crystal, case, method, (+3/+1) CTL above the VBM [eV], pressure coefficient of ε(+3/+1) − EV [meV/GPa], "pressure dependence of the (+3/+1) level depth below EC, d(EC − ET)/dP [meV/GPa]"
InP, "P vacancy defect (VP), in its lowest form at each charge", DD-r2SCAN, 0.19, -113, 201